Simulation summary

GLLB-SC gives zirconium titanate (ZrTiO₄) (P2₁/m) (P = 9 GPa) a CBM effective mass of 2.51 m0.